Relaxed structures from a DFT study of Ga on P's site at the In core of the 90° Shockley partial in InP (F-43m)

They can include metastable forms and reference structures, such as a clean host or a free molecule. Learned potentials proposed many of the starting structures, and made any amorphous part.

The defect in the dipole's cell (GaIn288P287), relaxed in r2SCAN:
576
Lattice="20.4103 -20.5032 0.021 22.9027 20.5032 -0.0398 0 0 16.707" pbc="T T T"
In 25.912 -13.221 0.007
P 11.42 -10.687 0.014
P 18.675 -10.678 0.006
P 25.877 -10.667 0.005
In 21.089 -9.825 0.005
In 28.274 -9.815 0.004
P 21.13 -7.264 0.009
P 28.298 -7.26 0.008
In 8.953 -6.383 0.01
In 16.317 -6.383 0.013
In 23.539 -6.401 0.007
In 30.696 -6.422 0.027
P 30.777 -3.856 0.011
P 37.696 -3.923 -0.001
P 16.447 -3.823 0.032
P 23.681 -3.839 0.005
In 18.895 -2.981 0.018
In 26.086 -2.96 -0.003
P 3.561 -0.446 0.039
In 21.699 0.436 0.013
P 36.888 2.933 -0.01
P 22.05 2.982 0.005
In 17.379 3.911 0.002
In 24.469 3.857 -0.004
P 31.883 6.348 0.036
P 24.591 6.413 -0.002
P 17.443 6.454 0.009
In 34.31 7.237 -0.013
In 19.833 7.286 -0.001
In 27.012 7.256 0.001
P 12.646 9.815 -0.014
P 19.841 9.837 0.005
P 27.05 9.817 -0.008
In 15.042 10.641 0.034
In 22.236 10.693 -0.01
In 29.471 10.671 0.005
P 29.44 13.233 -0.023
P 22.181 13.251 -0.018
In 17.393 14.033 -0.003
In 24.586 14.1 -0.028
In 19.644 17.495 -0.035
P 19.276 -0.439 0.064
In 31.865 3.772 0.111
P 15.005 13.189 0.09
In 14.504 0.608 0.174
In 33.182 -3.081 0.289
P 33.936 -0.611 0.898
In 11.985 0.669 1.333
P 36.009 -0.626 1.738
In 12.658 -6.294 2.04
P 12.691 -3.723 1.997
P 30.041 -0.497 2.008
In 25.358 0.441 2
In 40.872 0.447 2.033
P 11.45 3.13 1.951
In 6.827 3.845 2.039
In 13.807 4.004 2.03
In 9.077 7.282 2.043
In 23.235 17.511 2.042
P 22.872 20.06 2.039
P 17.642 -17.509 2.084
In 20.056 -16.652 2.089
P 19.922 -14.098 2.09
P 27.109 -14.101 2.077
In 15.034 -13.273 2.095
In 22.33 -13.246 2.09
P 15.036 -10.696 2.093
P 22.287 -10.689 2.09
P 29.45 -10.678 2.085
In 31.857 -9.886 2.09
In 10.213 -9.791 2.106
In 17.46 -9.824 2.096
In 24.687 -9.827 2.092
P 17.507 -7.257 2.107
P 24.717 -7.271 2.091
P 31.841 -7.348 2.096
P 10.225 -7.214 2.092
In 19.933 -6.406 2.099
In 27.113 -6.419 2.091
P 27.218 -3.862 2.081
P 5.204 -3.843 2.084
P 20.079 -3.846 2.109
In 36.514 -3.138 2.102
In 7.633 -2.977 2.113
In 22.503 -2.974 2.089
In 29.614 -3.038 2.097
In 15.197 -2.913 2.091
P 22.914 -0.432 2.074
In 4.823 0.416 2.104
P 4.442 2.965 2.064
P 18.466 2.973 2.102
P 25.694 2.986 2.069
In 35.55 3.713 2.077
In 20.866 3.841 2.096
In 28.152 3.815 2.074
P 35.511 6.308 2.065
P 20.99 6.401 2.091
P 28.235 6.38 2.082
P 13.849 6.529 2.075
In 30.672 7.222 2.128
In 16.257 7.29 2.096
In 23.391 7.269 2.087
P 16.251 9.833 2.118
P 23.427 9.829 2.082
P 30.7 9.799 2.092
In 18.643 10.675 2.096
In 25.838 10.683 2.078
P 18.59 13.226 2.095
P 25.8 13.244 2.064
In 20.977 14.091 2.075
In 28.217 14.1 2.065
P 20.845 16.647 2.054
In 34.223 -6.53 2.225
P 7.279 -0.423 2.18
P 15.673 -0.392 2.242
In 18.101 0.421 2.17
P 33.035 2.879 2.25
P 34.164 -3.992 2.412
In 32.347 0.414 2.648
Ga 11.446 -0.356 3.701
P 39.58 -0.435 4.049
In 28.816 0.425 4.04
In 37.097 0.427 3.988
In 11.426 -2.895 4.138
P 26.429 -0.441 4.134
In 1.182 0.432 4.143
In 8.712 0.516 4.142
P 7.997 3.01 4.135
P 14.872 3.042 4.139
P 36.86 2.968 4.145
In 39.303 3.835 4.124
In 10.342 3.941 4.091
P 10.281 6.484 4.133
P 24.447 16.646 4.134
In 19.645 17.529 4.13
P 21.262 -17.521 4.171
In 23.667 -16.67 4.171
P 16.283 -14.11 4.176
P 23.523 -14.115 4.174
In 25.919 -13.262 4.167
In 18.703 -13.249 4.175
P 11.418 -10.698 4.191
P 18.676 -10.689 4.178
P 25.86 -10.709 4.175
In 28.251 -9.867 4.174
In 13.83 -9.778 4.171
In 21.089 -9.834 4.177
P 21.133 -7.276 4.179
P 28.244 -7.326 4.18
P 13.851 -7.198 4.153
In 30.656 -6.587 4.191
In 8.976 -6.36 4.184
In 16.295 -6.361 4.189
In 23.538 -6.408 4.176
P 30.635 -4.064 4.169
P 23.675 -3.851 4.173
P 37.708 -3.895 4.203
P 8.948 -3.803 4.18
P 16.398 -3.798 4.197
In 3.952 -3.005 4.172
In 18.864 -2.972 4.188
In 26.078 -2.987 4.166
P 3.594 -0.456 4.156
P 19.291 -0.435 4.244
In 21.731 0.429 4.182
In 14.253 0.528 4.225
P 29.35 2.942 4.185
P 22.061 2.977 4.173
In 17.285 3.842 4.178
In 24.481 3.843 4.159
P 31.877 6.34 4.242
P 17.4 6.404 4.188
P 24.597 6.404 4.168
In 34.31 7.223 4.16
In 12.666 7.32 4.17
In 19.798 7.253 4.178
In 27.017 7.255 4.167
P 19.828 9.811 4.18
P 27.054 9.818 4.163
P 12.643 9.856 4.178
In 15.055 10.632 4.216
In 22.223 10.677 4.172
In 29.475 10.678 4.172
P 22.177 13.236 4.162
P 29.457 13.244 4.152
In 17.397 14.053 4.189
In 24.58 14.09 4.153
In 31.847 3.764 4.332
P 15.028 13.17 4.268
In 32.921 -3.12 4.491
P 32.245 -0.632 5.129
P 30.166 -0.629 5.951
P 36.125 -0.499 6.131
P 7.262 -0.408 6.142
In 40.842 0.434 6.138
In 11.438 0.639 6.101
P 12.698 -3.75 6.244
In 29.575 -3.123 6.242
In 7.628 -2.959 6.239
In 4.823 0.418 6.202
In 25.329 0.455 6.247
P 4.448 2.968 6.231
In 28.117 3.845 6.246
In 6.829 3.856 6.225
In 9.081 7.287 6.225
P 25.803 13.241 6.242
In 20.98 14.101 6.247
In 28.221 14.098 6.238
P 20.844 16.659 6.222
In 23.235 17.522 6.219
P 22.877 20.073 6.174
P 17.621 -17.518 6.254
In 20.043 -16.664 6.254
P 19.912 -14.107 6.264
P 27.112 -14.092 6.257
In 22.322 -13.256 6.26
In 15.076 -13.229 6.265
P 15.052 -10.665 6.255
P 22.279 -10.697 6.267
P 29.453 -10.671 6.265
In 31.854 -9.861 6.295
In 10.215 -9.799 6.283
In 17.476 -9.814 6.264
In 24.678 -9.835 6.258
P 17.52 -7.255 6.259
P 24.703 -7.28 6.267
P 31.842 -7.322 6.305
P 10.222 -7.221 6.275
In 19.944 -6.405 6.265
In 27.102 -6.446 6.269
In 12.659 -6.323 6.266
P 20.087 -3.85 6.26
P 27.182 -3.893 6.266
P 5.207 -3.845 6.262
In 22.51 -2.981 6.261
In 36.508 -3.046 6.276
In 15.185 -2.895 6.29
P 22.919 -0.441 6.26
In 18 0.431 6.29
P 18.456 2.972 6.262
P 25.675 2.997 6.256
P 11.452 3.168 6.258
In 20.865 3.834 6.255
In 35.644 3.838 6.276
In 13.854 3.961 6.263
P 20.99 6.398 6.264
P 28.224 6.402 6.263
P 35.56 6.395 6.251
P 13.846 6.497 6.26
In 30.658 7.247 6.308
In 16.251 7.282 6.283
In 23.394 7.263 6.255
P 16.249 9.826 6.305
P 23.43 9.825 6.258
P 30.695 9.816 6.269
In 18.644 10.664 6.269
In 25.841 10.678 6.253
P 18.599 13.214 6.268
In 34.235 -6.519 6.372
P 15.501 -0.334 6.351
P 33.221 2.937 6.431
P 34.189 -3.976 6.487
In 33.845 0.463 6.819
P 10.596 -0.475 8.217
In 29.11 0.434 8.194
In 37.368 0.403 8.163
P 21.254 -17.525 8.337
In 23.655 -16.669 8.331
P 23.528 -14.108 8.343
In 25.911 -13.214 8.327
P 25.877 -10.662 8.345
In 28.275 -9.811 8.347
P 13.89 -7.248 8.331
In 16.321 -6.386 8.347
P 16.454 -3.826 8.329
In 11.299 -2.967 8.272
In 18.903 -2.98 8.349
In 26.086 -2.959 8.346
P 39.758 -0.452 8.266
P 3.643 -0.426 8.319
P 19.302 -0.44 8.319
P 26.62 -0.431 8.262
In 1.191 0.426 8.304
In 8.208 0.427 8.347
In 21.719 0.438 8.322
P 36.889 2.934 8.342
P 7.956 2.995 8.332
P 22.056 2.985 8.345
P 29.385 2.972 8.312
In 39.306 3.849 8.316
In 24.474 3.861 8.342
P 24.593 6.416 8.349
P 10.254 6.494 8.331
In 34.309 7.236 8.346
P 27.051 9.821 8.347
In 22.24 10.699 8.347
P 29.442 13.238 8.335
P 22.189 13.257 8.338
In 24.595 14.109 8.331
P 24.467 16.667 8.31
In 19.646 17.496 8.317
P 16.287 -14.097 8.357
In 18.708 -13.24 8.354
P 11.42 -10.688 8.377
P 18.675 -10.678 8.356
In 13.845 -9.814 8.354
In 21.09 -9.825 8.354
P 21.13 -7.264 8.359
P 28.298 -7.256 8.359
In 8.955 -6.385 8.36
In 23.539 -6.401 8.356
In 30.697 -6.421 8.381
P 30.776 -3.855 8.367
P 37.697 -3.921 8.353
P 8.863 -3.827 8.356
P 23.681 -3.839 8.353
In 3.977 -2.978 8.353
P 15.009 3.125 8.354
In 17.383 3.913 8.363
In 10.294 3.96 8.358
P 31.883 6.348 8.393
P 17.446 6.458 8.369
In 12.659 7.289 8.354
In 19.837 7.29 8.357
In 27.014 7.26 8.353
P 12.648 9.826 8.353
P 19.845 9.842 8.361
In 15.046 10.646 8.394
In 29.472 10.674 8.357
P 15.007 13.193 8.447
In 17.395 14.035 8.352
In 31.865 3.772 8.467
In 33.181 -3.08 8.644
In 14.535 0.609 8.565
P 33.933 -0.611 9.255
In 12.091 0.616 9.933
P 36.009 -0.624 10.091
P 12.762 -3.743 10.305
In 25.36 0.445 10.345
P 22.89 20.066 10.35
P 17.645 -17.509 10.43
In 20.059 -16.652 10.429
P 19.924 -14.097 10.437
P 27.083 -14.051 10.418
In 15.038 -13.275 10.449
In 22.331 -13.246 10.432
P 15.041 -10.697 10.448
P 22.287 -10.687 10.439
P 29.442 -10.649 10.441
In 17.464 -9.822 10.447
In 24.686 -9.826 10.438
P 24.714 -7.268 10.443
In 19.935 -6.402 10.448
In 27.109 -6.413 10.44
In 12.678 -6.321 10.39
P 27.214 -3.855 10.434
P 20.08 -3.839 10.45
In 22.506 -2.969 10.437
In 29.611 -3.034 10.45
In 15.28 -2.931 10.419
P 30.035 -0.494 10.364
P 22.914 -0.426 10.407
In 40.884 0.447 10.367
P 4.398 2.972 10.413
P 18.509 2.986 10.448
P 25.699 2.99 10.418
P 11.442 3.063 10.411
In 35.552 3.713 10.431
In 28.155 3.821 10.427
In 6.752 3.907 10.384
In 20.899 3.856 10.444
In 13.804 3.964 10.42
P 35.514 6.307 10.421
P 21.007 6.413 10.446
P 28.24 6.387 10.435
P 13.846 6.497 10.45
In 9.054 7.318 10.404
In 23.406 7.281 10.441
P 23.438 9.84 10.437
P 30.706 9.812 10.446
In 25.849 10.696 10.434
P 18.589 13.224 10.449
P 25.815 13.258 10.422
In 20.977 14.092 10.429
In 28.233 14.121 10.426
P 20.846 16.649 10.407
In 23.235 17.516 10.395
In 31.854 -9.877 10.453
In 10.217 -9.775 10.466
P 17.509 -7.252 10.45
P 31.841 -7.341 10.453
P 10.233 -7.19 10.451
P 5.231 -3.822 10.451
In 36.514 -3.135 10.455
In 7.658 -2.926 10.476
P 7.24 -0.384 10.544
P 15.9 -0.438 10.474
In 4.793 0.425 10.45
In 18.272 0.428 10.465
In 30.675 7.232 10.484
In 16.252 7.279 10.457
P 16.248 9.823 10.476
In 18.64 10.671 10.451
In 34.223 -6.527 10.581
P 33.035 2.88 10.605
P 34.164 -3.989 10.767
In 32.343 0.415 11.003
P 12.376 -0.451 12.251
In 37.106 0.427 12.338
P 39.592 -0.432 12.391
In 28.808 0.428 12.397
P 21.235 -17.522 12.524
In 23.633 -16.661 12.525
P 16.289 -14.11 12.529
P 23.509 -14.108 12.527
In 18.709 -13.246 12.527
In 25.899 -13.247 12.526
P 11.423 -10.691 12.545
P 18.678 -10.684 12.531
P 25.85 -10.695 12.53
In 13.838 -9.779 12.527
In 21.093 -9.831 12.53
In 28.238 -9.847 12.529
P 21.131 -7.269 12.534
P 28.239 -7.309 12.533
P 13.862 -7.197 12.513
In 30.652 -6.579 12.546
In 16.308 -6.367 12.541
In 23.537 -6.405 12.531
In 9.035 -6.249 12.541
P 30.633 -4.058 12.523
P 23.668 -3.845 12.529
P 9.07 -3.641 12.539
In 3.946 -2.997 12.527
In 18.89 -2.965 12.541
In 26.073 -2.983 12.522
In 11.647 -2.908 12.458
P 3.543 -0.454 12.49
P 26.416 -0.434 12.492
In 1.144 0.431 12.483
In 21.777 0.436 12.538
P 29.349 2.945 12.539
P 14.933 2.982 12.488
P 22.085 2.987 12.526
P 36.866 2.968 12.497
P 7.878 3.117 12.485
In 17.32 3.839 12.529
In 39.309 3.834 12.476
In 24.5 3.856 12.513
In 10.261 3.97 12.487
P 17.411 6.398 12.542
P 24.616 6.418 12.521
P 10.254 6.509 12.482
In 34.313 7.227 12.514
In 12.653 7.308 12.533
In 19.806 7.254 12.532
In 27.035 7.278 12.52
P 12.64 9.846 12.534
P 19.829 9.811 12.534
P 27.081 9.846 12.517
In 22.225 10.679 12.525
In 29.504 10.726 12.526
P 22.176 13.236 12.516
P 29.512 13.307 12.507
In 17.396 14.052 12.542
In 24.579 14.092 12.507
P 24.443 16.647 12.487
In 19.643 17.53 12.482
P 37.707 -3.896 12.556
P 16.426 -3.802 12.554
P 19.349 -0.432 12.599
In 14.754 0.41 12.573
P 31.879 6.345 12.595
In 15.05 10.627 12.571
P 15.026 13.166 12.622
In 8.375 0.596 12.657
In 31.847 3.767 12.686
In 32.92 -3.116 12.845
P 32.242 -0.63 13.484
In 10.843 0.601 13.945
P 30.163 -0.627 14.305
P 36.132 -0.498 14.483
In 40.835 0.432 14.493
P 11.434 3.043 14.526
P 22.866 20.072 14.532
P 17.616 -17.52 14.611
In 20.036 -16.662 14.616
P 19.911 -14.105 14.621
P 27.083 -14.066 14.625
In 22.321 -13.254 14.623
In 15.081 -13.229 14.618
P 15.057 -10.664 14.612
P 22.278 -10.695 14.624
P 29.442 -10.65 14.615
In 31.849 -9.858 14.644
In 10.219 -9.779 14.631
In 17.479 -9.809 14.621
In 24.677 -9.836 14.623
P 24.701 -7.279 14.624
P 10.233 -7.194 14.626
P 17.519 -7.247 14.624
In 19.944 -6.4 14.625
In 27.099 -6.443 14.628
In 12.673 -6.312 14.626
P 5.208 -3.852 14.605
P 27.179 -3.889 14.622
P 20.084 -3.841 14.629
P 12.74 -3.729 14.64
In 29.573 -3.12 14.597
In 22.509 -2.975 14.623
In 36.508 -3.045 14.628
In 7.621 -2.928 14.601
P 7 -0.439 14.583
P 22.908 -0.433 14.646
In 4.635 0.418 14.611
In 25.323 0.458 14.615
P 4.386 2.976 14.597
P 18.487 2.98 14.62
P 25.677 3 14.617
In 20.89 3.841 14.611
In 28.119 3.85 14.602
In 35.648 3.838 14.627
In 6.756 3.885 14.603
In 13.821 3.869 14.585
P 13.835 6.426 14.597
P 21.001 6.402 14.617
P 28.229 6.409 14.618
P 35.565 6.395 14.602
In 9.053 7.312 14.571
In 16.23 7.255 14.63
In 23.403 7.266 14.608
P 23.434 9.826 14.61
P 30.701 9.829 14.621
In 18.634 10.653 14.622
In 25.845 10.678 14.604
P 18.593 13.205 14.62
P 25.804 13.238 14.592
In 20.972 14.095 14.599
In 28.22 14.098 14.589
P 20.835 16.654 14.574
In 23.225 17.52 14.571
P 31.841 -7.32 14.656
In 34.234 -6.518 14.724
In 15.239 -2.919 14.668
In 18.121 0.433 14.682
In 30.662 7.257 14.66
P 16.24 9.804 14.655
P 34.189 -3.975 14.839
P 15.671 -0.382 14.793
P 33.224 2.939 14.783
In 33.848 0.464 15.17
P 10.563 -0.455 16.267
In 29.11 0.434 16.549
In 37.37 0.402 16.52
In 11.281 -2.908 16.643
P 39.76 -0.452 16.628
P 26.62 -0.432 16.623
P 7.949 2.959 16.649
In 10.277 3.947 16.593
P 10.247 6.485 16.643
P 21.242 -17.524 16.706
In 23.644 -16.666 16.715
P 16.288 -14.097 16.713
P 23.524 -14.106 16.711
In 18.708 -13.239 16.712
In 13.843 -9.807 16.706
P 13.885 -7.239 16.693
P 8.86 -3.829 16.7
In 3.962 -2.99 16.695
In 1.133 0.424 16.695
In 8.192 0.373 16.662
P 29.385 2.972 16.667
P 15.009 3.116 16.69
In 39.305 3.849 16.674
In 12.653 7.275 16.674
P 24.453 16.657 16.657
